hydroxylated anatase TiO2(001) slab with 4.7 terminally bound OH per nm² of surface, surface Ti atom (bonded to 6 O; 1.6 Å below the adsorbate-free surface's top heavy atom) beside reacted MeSO3H (split into CH3O3S (on Ti) and H (on O)), θ = 0.78 nm⁻² by r2SCAN ΔSCF on r2SCAN+rVV10 geometries (remark: its lab check passed, but had no case like this; the real surface's full reconstruction is left out; other products may be lower; less sure for a transition metal in a compound) → core-level Ti 2p3/2 binding-energy shift (relative to the substrate's own line) -0.15 eV, initial-state part of the Ti 2p3/2 shift (relative to the substrate's own line) -0.46 eV, final-state (screening) part of the Ti 2p3/2 shift (relative to the substrate's own line) 0.31 eV
bare TiN(100), surface Ti atom (bonded to 5 N, and to Cl of the adsorbate; 0.1 Å above the adsorbate-free surface's top heavy atom; one of 2 alike) beside reacted SOCl2 (split into OS (on Ti) and 2 × Cl (on Ti)), coverage 0.86 per nm² by RPBE ΔSCF on r2SCAN+rVV10 geometries (remark: its lab check passed, but had no case like this; other products may be lower) → core-level Ti 2p3/2 binding-energy shift (relative to the substrate's own line) 0.51 eV